Simulation summary

Compound  Space group  Case  Theory  Remark  Defect relaxation volume in charge state -3 at E$_{F}$ = E$_{VBM}$ [Å3]  ΔV$_{rel}$ (q = -3, E$_{F}$ = E$_{C}$) [Å3]  Change in formation energy per unit tensile biaxial strain in the (001) plane for charge state -3 with the Fermi level at the valence band maximum [meV/%]  Strain derivative of the defect formation energy for uniaxial stress along [100] (tensile strain positive), charge state -3, E$_{F}$ at the VBM, minimum over defect orientations [meV/%]  max ∂E$_{form}$/∂ε for [100] uniaxial stress, tension positive, maximum taken over orientations, charge state q = -3, ε$_{F}$ = VBM [meV/%]
hexagonal lanthanum(III) oxide  P-3m1  v$_{La}$–v$_{O}$ center, minimum-energy configuration at every charge state  DD-r²SCAN  the pair may not be bound; not checked against measurements  16.2  14.8  -216  -70  -23